DFT results

N12 predicts that In2FeCo9N3 [P-3m1] (remark: doubtful: it includes the strain energy of another functional's geometry) has an energy of mixing from FeCo3N and InCo3N in the Pm-3m structure of 1.274 meV/atom.